{"compound": "trigonal Mg2Ag3Hg", "space_group": "P-3m1", "method": "DFT-LDA", "N(E) within ~0.4 eV of EF [states/eV per atom]": 0.263}
{"compound": "tetragonal NiZn3", "space_group": "I4/mmm", "method": "AM05", "calculated band gap [eV]": 0.00}